## InGaZnO₄ with an amorphous structure, O atom (bonded to 1 In, 1 Ga and 1 Zn; to 1 Ga and 2 Zn without the defect; 3.00 Å from the defect) at an O vacancy holding one H (charge +1; as H on metal; the missing O was bonded to 1 Ga and 2 Zn; nearest metals Zn at 1.9 Å, Zn at 2.1 Å, Ga at 2.1 Å, Zn at 2.8 Å and In at 3.3 Å)
LAK on r²SCAN geometries results
remark: such values missed their lab check; a learned potential made the glass; includes a lasting rearrangement of the glass
electric quadrupole coupling constant C_Q of the O-17 nucleus: -3.39 MHz